Computed values

Formula  Space group  Theory  Volume [A^3/atom]
ZrPN3  No. 15  r2SCAN  11
CuCoSnS4  No. 74  r2SCAN  18